First-principles data

r2SCAN+rVV10 run on AlN(0001), with NH2 on three in four of the top Al atoms and NH3 on the rest, surface N atom (bonded to 2 H and Al, and to Ga of the adsorbate; accepting 2 H bonds from N, donating 2 H bonds to N; 0.1 Å above the adsorbate-free surface's top heavy atom) beside intact adsorbed GaMe3, coverage 1.00 per nm² (remark: the slab has an unscreened polarization field) finished: d_min(N–H) = 1.02 Å, length of the longest nitrogen–hydrogen bond = 1.04 Å, N–Al bond length = 1.94 Å, d(N–Ga_ads) = 2.31 Å, minimum H···A hydrogen-bond distance with this atom as acceptor A and N as donor = 2.12 Å, shortest donated H···N hydrogen-bond length = 1.94 Å
r2SCAN+rVV10 run on (0001) surface of β-Si3N4 with NH2 and NH coverages of 6.0 and 6.0 nm⁻², surface N atom (bonded to 2 H and Si, and to Hf of the adsorbate; donating an H bond to N; level with the adsorbate-free surface's top heavy atom; one of 3 alike) beside the adsorbed product of the step N-H* + HfI4 → N-HfI3* + HI, coverage 0.67 × 10¹⁴ cm⁻² (remark: the product may have lower forms) finished: d_min(N–H) = 1.01 Å, length of the longest nitrogen–hydrogen bond = 1.02 Å, N–Si bond length = 1.75 Å, d(N–Hf_ads) = 2.37 Å, H···N distance of the donated hydrogen bond = 2.20 Å